compound; symmetry; case; theory; remark; result
CaYCuS₃; Cmcm, No. 63; p-type carriers; r²SCAN with spin–orbit coupling; -; "highest power factor over relaxation time (300 K) 10 ×10¹⁰ W/(m K² s); highest power factor over relaxation time (600 K) 26 ×10¹⁰ W/(m K² s); highest power factor over relaxation time (900 K) 37 ×10¹⁰ W/(m K² s)"
Sr₂Ca₃P₄; P2₁/c, No. 14; -; r²SCAN; -; "energy above hull 0.0 meV/atom; cohesive energy 3.92 eV/atom; density 3.10 g/cm³"
Tl₂CaO₄; Cmcm, No. 63; -; r²SCAN; has imaginary modes; "electronic permittivity 6.01; refractive index 2.45; birefringence 0.040; reflectance below the gap 0.177; electronic polarisability 14.5 Å³ per formula unit; highest polar longitudinal frequency 569 cm-1"
SnGeTe₂; Pm, No. 6; p-type carriers; r²SCAN with spin–orbit coupling; The undoped crystal's own electrons and holes change the coefficient by 10 μV/K or more up to 10¹⁸ per cm³ at 300 K, up to 10¹⁹ at 600 K and up to 10¹⁹ at 900 K, and the second set's often at heavier doping and lower temperature too. Those values hang on the gap, and on giving electrons and holes the same relaxation time. r2SCAN usually makes a gap too narrow. HSE06 gives these bands a gap of 0.16 eV; "Seebeck coefficient at 600 K (doping 1e+19 per cm³) 243 μV/K; Seebeck coefficient at 600 K (doping 1e+20 per cm³) 176 μV/K; Seebeck coefficient at 600 K (doping 1e+21 per cm³) 62 μV/K"